Calculated properties

| formula | case | functional | remark | result |
|---|---|---|---|---|
| SiFN(CH3)2* dissociation to N(CH3)2* + SiF* on Si-terminated WSi2(112) (tetragonal phase) | - | optB88-vdW//rev-vdW-DF2 | not checked against measurements; the surface itself rearranges | reaction energy (each species adsorbed separately) 0.08 eV |
| fluorinated (0001)-oriented alpha-phase Al2O3, fluorine areal density 15.3×10¹⁴ cm⁻² | ligand transfer F* + SiCl4 → Cl* + SiFCl3, which hands Cl to a top Al atom (originally bonded to 3 O and 3 F), 1.37 nm² cell | r²SCAN+rVV10 | not checked against measurements; a surface atom is also pulled from its site; the product has a lower form | reaction energy (from the separated reactants to the separated products) 2.33 eV; desorption energy of the gaseous product 0.47 eV |
| H-covered 4H-SiC(000-1) | reaction H* + H* → H2(g) (recombinative desorption) at two neighbouring top atoms (C-H and C-H), 0.98 nm² cell | HSE06-D3(BJ)//r²SCAN+rVV10 | not checked against measurements; its electronic state is in doubt | reaction energy (to the adsorbed products, before desorption) 4.31 eV; desorption energy of the gaseous product 0.09 eV |
| scission of surface-bound RuH(PF2)2(PF3)2 into surface-bound RuH(PF2)(PF3)2 and PF2 on Ru(0001) | - | RPBE//rev-vdW-DF2 | this method puts whole depositions too far uphill; a bond is so stretched that an adsorbate may be little more than its pieces | reaction energy (each species adsorbed separately) -0.36 eV |
| decomposition of surface-bound (CH3)3CNH2 to surface-bound CH3C(CH2)(CH3)NH2 and hydrogen adatom on Cu(111) | - | optB88-vdW//rev-vdW-DF2 | not checked against measurements | reaction energy (each species adsorbed separately) 0.89 eV |
| the reaction cyclo[C(CHCH3)CHCHCHCH]* + O* → cyclo[C(CHCH2)CHCHCHCH]* + OH* on Rh(111) | - | optB88-vdW//rev-vdW-DF2 | not checked against measurements | reaction energy (each species adsorbed separately) 0.21 eV |
| *CH4 → *CH3 + *H on CH*-precovered Ir(111), 7.8 CH* nm⁻² | 1.03 nm² cell | optB88-vdW//rev-vdW-DF2 | not checked against measurements | reaction energy (each species adsorbed separately) 0.38 eV |
| the reaction TiCpCl2* → TiCpCl* + Cl* on Al-terminated γ-TiAl(110) | - | rev-vdW-DF2 | this method puts whole depositions too far uphill | reaction energy (each species adsorbed separately) 0.20 eV |
| the reaction W(N(CH3)2)2* + O* → W(CH3NCH2)(N(CH3)2)* + OH* on W(110) | - | rev-vdW-DF2 | this method puts whole depositions too far uphill | reaction energy (each species adsorbed separately) 0.57 eV |
| decomposition of surface-bound BH3 to surface-bound BH2 and H on Mo(110) with 10.7 coadsorbed F atoms per nm² | 1.12 nm² cell | rev-vdW-DF2 | not checked against measurements; the layer rearranges into a higher form than its reference, and a lower one may exist; the layer has a lower arrangement that the search missed | reaction energy (each species adsorbed separately) -0.31 eV |
| α-cristobalite SiO2(101) with 4.9 Q3 silanols (single Si-OH) per nm² | reaction O-Hf(NEtMe)3* → O-HfH(NEtMe)2* + MeN=CHMe (β-hydride elimination; following O-H* + Hf(NEtMe)4 → O-Hf(NEtMe)3* + HNEtMe; the grafted Hf is bonded to one O and one OH of the surface), 1.63 nm² cell | RPBE//r²SCAN+rVV10 | not checked against measurements | reaction energy (to the separated products) 1.09 eV; reaction energy (to the separated products, at the best site found) 0.96 eV; reaction energy (to the adsorbed products, before desorption) 1.12 eV; desorption energy of the gaseous product -0.03 eV |
| amorphous InGaZnO4 with 6.9 OH per nm² | reaction [C4H9S]* + Ru(tmm)(CO)3 → [C4H9S]Ru(tmm)(CO)2* + CO (Ru(tmm)(CO)3 = tricarbonyl(trimethylenemethane)ruthenium) at a full inhibitor layer of butanethiol (bound by BuSH + OH* → C4H9S* + H2O; 5.2 per nm²), 1.16 nm² cell | r²SCAN+rVV10 | not checked against measurements; one patch of a glass that a learned potential made; the slab has a lower form | reaction energy (from the separated reactants to the adsorbed products) 2.35 eV; reaction energy (from the separated reactants to the separated products) 2.07 eV |
| fragmentation of surface-bound SiHN(CH3)2 into surface-bound N(CH3)2 and SiH on the silicon-terminated (10-11) face of MoSi2 in its hexagonal form | - | optB88-vdW//rev-vdW-DF2 | not checked against measurements | reaction energy (each species adsorbed separately) -0.03 eV |
| decomposition SiF2N(CH3)2* → SiFN(CH3)2* + F* over Si-terminated IrSi(011), indexed with b < a < c | - | optB88-vdW//rev-vdW-DF2 | not checked against measurements | reaction energy (each species adsorbed separately) -0.18 eV |
| hydroxylated monoclinic ZrO2(-111), with 4.5 bridging OH per nm² | reaction HfCp2Cl2 → Hf(C5H5)2Cl* + Cl* (HfCp2Cl2 = dichlorobis(cyclopentadienyl)hafnium), 1.33 nm² cell | optB88-vdW//r²SCAN+rVV10 | not checked against measurements | reaction energy (from the separated reactants to the adsorbed products, with the surface annealed) -1.90 eV |
| H-covered Si(001)-2×1, with its top two layers of Ge | reaction H* + H* → H2(g) (recombinative desorption; both atoms leave one Ge atom) with both atoms from the first of two neighbouring top atoms that aren't dimerised (GeH-H and GeH-H), 2.36 nm² cell | RPBE//r²SCAN+rVV10 | not checked against measurements | reaction energy (to the separated products) 0.36 eV; reaction energy (to the adsorbed products, before desorption) 0.85 eV |
| the reaction CH2CH* → C2H2* + H* on Si-terminated TaSi2(10-12) | - | r²SCAN+rVV10//rev-vdW-DF2 | not checked against measurements | reaction energy (each species adsorbed separately) 0.00 eV |
| the reaction SiClF* → SiCl* + F* on Ni/Si-terminated NiSi(010) (axes b < a < c) | - | RPBE//rev-vdW-DF2 | not checked against measurements | reaction energy (each species adsorbed separately) -0.41 eV |
| SiClOC(CH3)(CHC(CH3)(O))(a) fragmentation to acac(a) + SiCl(a) on (111)-oriented CoSi2 with a terminating layer of Si | acac: acetylacetonate | rev-vdW-DF2 | not checked against measurements | reaction energy (each species adsorbed separately) 0.48 eV |
| otherwise H-covered Si(001)-2×1 | reaction AsH2* + H* → AsH* + H2(g) (elimination from an adsorbed fragment; the group's H leaves with the other site's H) at neighbouring atoms of two dimers in one row (Si-AsH2 and Si-H), 2.36 nm² cell | RPBE//r²SCAN+rVV10 | not checked against measurements | reaction energy (to the separated products, at the best site found) 0.98 eV |
| amorphous Ta2O5 film surface with an areal OH density of 4.7/nm² | reaction [C6H6N]* + Ru(tmm)(CO)3 → [C6H6N]Ru(tmm)(CO)2* + CO (Ru(tmm)(CO)3 = tricarbonyl(trimethylenemethane)ruthenium) at a full inhibitor layer of aniline (bound by aniline + OH* → C6H6N* + H2O; 3.9 per nm²), less one molecule per cell,, 1.27 nm² cell | optB88-vdW//r²SCAN+rVV10 | not checked against measurements; one patch of a glass that a learned potential made; the slab has a lower form | reaction energy (from the separated reactants to the adsorbed products) 1.26 eV; reaction energy (from the separated reactants to the separated products) 1.43 eV |
| reaction TiBr4* + SiCl3* → TiBr3* + SiBrCl3* on Si/Ti-terminated C54-TiSi2(131) (axes a < b < c) | - | rev-vdW-DF2 | this method puts whole depositions too far uphill | reaction energy (each species adsorbed separately) 1.69 eV |
| surface reaction Al(CH3CH(CH2)CH3)3(ads) + RhCl(CO)2(ads) → Al(CH3CH(CH2)CH3)3Cl(ads) + Rh(CO)2(ads) on Al/Rh-terminated RhAl(110) | - | RPBE//rev-vdW-DF2 | this method puts whole depositions too far uphill | reaction energy (each species adsorbed separately) -0.75 eV |
| reaction MoH2Cp2* + H* → MoH2(Cp)* + CpH* on Si-terminated Mo3Si(110) | - | optB88-vdW//rev-vdW-DF2 | this method puts whole depositions too far uphill | reaction energy (each species adsorbed separately) -1.52 eV |
| the reaction RuF5* + H* → RuF4* + HF* on Al-terminated RuAl(100) | - | optB88-vdW//rev-vdW-DF2 | this method puts whole depositions too far uphill | reaction energy (each species adsorbed separately) 0.21 eV |
| amorphous TiO2 network | reaction Ti-O + H2O → Ti-OH + H-O of one molecule with one Ti-O bond, at one 1.77 Å bond picked as typical, with the attacked Ti bonded to 6 O, and the leaving O to 2 Ti at an angle of 155° to the bond | r²SCAN+rVV10 | this method missed its lab check on reaction energies; a learned potential made the glass; other bonds change too; the search is unsure in glasses with a metal; the attacked bond doesn't fully break | reaction energy (from the free gas and the empty glass, negative if favourable) 0.41 eV |
| bare TiN(100) | reaction SiMe3(NHSiMe3) → C6H18NSi2* + H* (by C-H scission, with the H going to the surface's N; SiMe3(NHSiMe3) = hexamethyldisilazane), 1.16 nm² cell | rev-vdW-DF2//r²SCAN+rVV10 | not checked against measurements | reaction energy (from the separated reactants to the adsorbed products) 0.15 eV |
| the reaction SiO* → O* + Si* on Al/Ir-terminated IrAl(110) | - | r²SCAN+rVV10//rev-vdW-DF2 | not checked against measurements; a pose that displaces a surface atom is lower | reaction energy (each species adsorbed separately) 0.23 eV |
| (3 NH2 + 1 NH3) per 4 top Al atoms on AlN(0001) | reaction N-H* + MoCl5 → N-MoCl4* + HCl, 1.00 nm² cell | rev-vdW-DF2//r²SCAN+rVV10 | not checked against measurements; other bonds change too; the polar slab has an unscreened field | reaction energy (from the separated reactants to the adsorbed products) -1.94 eV; reaction energy (from the separated reactants to the separated products) -1.54 eV; desorption energy of the gaseous product 0.40 eV |
| reaction Ru(acac)2(CO)* → Ru(acac)(CO)* + acac* on Ru/Si-terminated CsCl-type RuSi(110) | acac: acetylacetonate | r²SCAN+rVV10//rev-vdW-DF2 | this method puts whole depositions too far uphill | reaction energy (each species adsorbed separately) -0.29 eV |
| clean TiC(100) | reaction MoO2Cl2 → MoOCl2* + O*, 1.21 nm² cell | r²SCAN+rVV10 | not checked against measurements; a structure isn't fully relaxed | reaction energy (from the separated reactants to the adsorbed products) -2.30 eV |
| amorphous HfAl2O5 network | reaction Al-O + HF → Al-F + H-O of one molecule with one Al-O bond, at one 1.82 Å bond picked as typical, with the attacked Al bonded to 5 O, and the leaving O to 3 Al at angles of 98° and 132° to the bond | rev-vdW-DF2 on r²SCAN+rVV10 geometries | the same calculation in r2SCAN+rVV10 missed its lab check on reaction energies; a learned potential made the glass; other bonds change too; the search is unsure in glasses with a metal; the molecule splits at another bond first; the attacked bond doesn't fully break | reaction energy (from the free gas and the empty glass, negative if favourable) -0.04 eV |